DFT results

According to r2SCAN, CaSnN2 (P4/nmm, no. 129) has a photon energy at which the absorption coefficient reaches 10 μm⁻¹ of 2.692 eV, a R(589 nm) of 21.43 %, a real part of the complex refractive index at 589 nm of 2.713, a k (589 nm) of 0.158, a real part of the complex refractive index at 193 nm of 2.107 and a k (193 nm) of 1.466.
At the r2SCAN level, YPo (Fm-3m) shows a DOS near E_F (about ±0.2 eV) of 0.649 states/eV per atom and an average v_F of 7.198 10⁵ m/s.
At the PBEsol+D3(BJ) level, NaAlSi (P4/nmm, no. 129) (+2% equibiaxial strain in (001), other strain components zero) shows a DOS near E_F (about ±0.2 eV) of 0.142 states/eV per atom, an E(ε) − E(0) of 5.874 meV atom⁻¹ and a mean biaxial stress (tension positive) of 2.383 GPa.
According to r2SCAN, Ag3TlZrS4 (P-43m, no. 215) (-0.5% isotropic strain within the (001) plane) has a theoretical minimum direct energy gap of 2.767 eV.